First-principles data

Ru2Ir3Ag3 (Pmm2) by SevenNet-l3i5 (machine-learned potential) (remark: without LO-TO splitting) → ω_max(Γ) 200 cm-1